Calculated properties

1. interstitial oxygen near the interface between amorphous HfO2 and the underlying amorphous InGaZn4O7, 1.9 Å into the amorphous HfO2 from interface 1, bonded to 2 Hf + 1 O at charge +2, bonded to 4 Hf at charge -2: HSE06 (remark: one site in one model; this method missed its lab check) transition level above valence band of amorphous InGaZn4O7 (+1/0) 1.14 eV, transition level below conduction band of amorphous InGaZn4O7 (+1/0) 1.33 eV, transition level above valence band of amorphous HfO2 (+1/0) 0.90 eV, transition level below conduction band of amorphous HfO2 (+1/0) 4.65 eV
2. N-on-O substitutional defect near the amorphous Al2O3/amorphous InGaZn4O7 heterointerface, 6.4 Å into the amorphous InGaZn4O7 from interface 1: HISS (remark: one site in one model; a metastable level in HSE06; the same calculation in HSE06 missed its lab check) transition level above valence band of amorphous InGaZn4O7 (0/-1) 1.41 eV